{"compound": "BeHgMnTe3", "space_group": "No. 44", "method": "GAM", "remark": "not the ground state", "mean atomic volume [A^3/atom]": 32.1}
{"compound": "Nb3VW2", "space_group": "No. 156", "method": "DFT (PBEsol)", "longitudinal sound velocity vl (polycrystalline) [km s⁻¹]": 4.976, "transverse sound velocity vt of the polycrystalline aggregate [km s⁻¹]": 2.096, "Debye temperature derived from elastic moduli [K]": 279.7}
{"compound": "Cu2HfZr3", "space_group": "No. 123", "method": "optPBE-vdW", "enthalpy of formation [eV per atom]": -0.11}
{"compound": "GeSSeSn", "space_group": "No. 31", "method": "vdW-DF3-opt1", "hole effective mass (harmonic mean over directions) [mₑ]": 0.348}
{"compound": "C2N2Nb3Ta", "space_group": "No. 187", "method": "PBEsol+SOC", "density of states within about 0.2 eV of the Fermi energy [states/eV per atom]": 0.414}
{"compound": "Cs4HITe", "space_group": "No. 107", "method": "rMGGAC", "remark": "doubtful", "hole effective mass (harmonic mean over directions) [mₑ]": 1.897}
{"compound": "monoclinic Ga2S3", "space_group": "No. 9", "system": "pressurized to 4 GPa", "method": "r2SCAN meta-GGA", "remark": "doubtful: two programs disagree under PBEsol", "mean distance to the closest neighbouring atom [Å]": 2.226, "shortest Ga nearest-neighbour distance [Å]": 2.185, "longest center-to-vertex distance in the Ga coordination polyhedron [Å]": 2.305}
{"compound": "AuMoRu", "space_group": "No. 42", "method": "r2SCAN meta-GGA", "density [g cm⁻³]": 13.89, "mean distance to the closest neighbouring atom [Å]": 2.654, "mean bond length at the Mo site for 14-fold coordination [Å]": 2.912}
{"compound": "CsScSeTe", "space_group": "R3m", "system": "on the lattice of CsYSeTe", "method": "HSE06 hybrid DFT", "calculated bandgap energy [eV]": 2.11}
{"compound": "CuF3", "space_group": "No. 167", "system": "-1.2% biaxial strain parallel to (10-10)", "method": "PBEsol+U", "calculated bandgap energy [eV]": 0.00}
{"compound": "BiNi6Sb", "space_group": "No. 65", "method": "DFT (PBEsol)", "enthalpy of formation [eV per atom]": 0.00}
{"compound": "Cu2GeO4", "space_group": "No. 70", "system": "under biaxial strain of +2% in the (110) plane, other dimensions fixed", "method": "r2SCAN meta-GGA", "remark": "without LO-TO splitting", "highest Γ-point phonon frequency [cm-1]": 757}
{"compound": "Al3As2InSb2", "space_group": "No. 160", "system": "-3% biaxial strain parallel to (0001)", "method": "HSE06 hybrid DFT", "remark": "without LO-TO splitting", "highest Γ-point phonon frequency [cm-1]": 381}
{"compound": "AgGa2PdTi2", "space_group": "No. 187", "system": "pressurized to 12 GPa", "method": "DFT-LDA", "mean atomic volume [A^3/atom]": 13.9}
{"compound": "BaSrZn2", "space_group": "No. 123", "method": "DFT (PBEsol)", "elastic constant C13 [GPa]": 16.23, "elastic constant C33 [GPa]": 46.80, "elastic constant C44 [GPa]": 21.12, "isotropically averaged Drude plasma energy [eV]": 4.349, "ωp (basal plane) [eV]": 4.644, "intraband plasma frequency ωp (E ∥ c) [eV]": 3.687}
{"compound": "Ag2C3CuN3S3", "space_group": "No. 8", "system": "+3.6% biaxial strain parallel to (001)", "method": "BEEF-vdW", "calculated Eg (direct) [eV]": 2.234}